Calculated properties

According to GGA-PBE, ordered NbSe1.5S1.5 (Pm) has a magnetic moment of 0.00 μB per atom. At the HSE level, InPbI5 (P4/n) shows a computed least direct gap of 2.42 eV. At the r²SCAN+rVV10 level, TlInSe2 (thallium indium diselenide) (P6_3/mmc) shows a density of 7.41 g/cm³ and a cohesive energy of 3.24 eV/atom. As measured, TlInSe2 (tetragonal, I4/mcm) has a density of 7.18 g/cm³ (single crystal, 293 K). According to PBE0, zinc-blende CdTe (F-43m) has a computed band gap of 2.09 eV. Experimentally, it has a band gap of 1.5 eV (bulk). According to r²SCAN, Ca2Pd2Cd (Immm) has a computed band gap of 0.00 eV. At the r²SCAN level, SnIn2P2 (R3m) shows a formation energy of -0.24 eV per atom. At the r²SCAN level, AgTbSe2 (P2_12_12_1) shows a volume of 25.0 Å³ per atom. According to r²SCAN, NaAlS2 (I4/mcm) has a static dielectric constant of 11.0. At the r²SCAN level, K2Na3C2N7 (P1) shows a volume of 15.1 Å³ per atom. According to HSE, NaSnF3 (P63mc) has a computed least direct gap of 5.53 eV. At the r²SCAN with the coupling to phonons level, Ba2Nb5O9 (P4/mmm) shows a Sommerfeld coefficient γ in r2SCAN of 6.64 mJ/(mol K²). At the r²SCAN+rVV10 level, MoO3·H2O (Cc) shows a lowest optical vibration of 121 cm⁻¹ and a highest vibration at Γ, with the longitudinal shift of 3476 cm⁻¹.